Computed values

Within RPBE on r2SCAN geometries, Na on Mo's site in amorphous MoN (mean over sites) (remark: not checked against measurements; a learned potential made the glass; some hops end in hardly any well; only 1 site gave a value; sites were chosen for an easy hop of the host's atom) is found to have a vacancy-assisted diffusion activation energy measured from the Mo self-diffusion value (difference of migration barriers, less the binding to the vacancy) of -2.07 eV.